A dilute Al dopant in Mo2C (Pbcn) was studied in DFT (r2SCAN), where its solution energy of Al on the Mo site equals 0.27 eV, its heat of solution of aluminum on the molybdenum sublattice at the solubility limit equals 1.06 eV and its volume change per Al atom substituting for Mo equals -1.3 Å^3.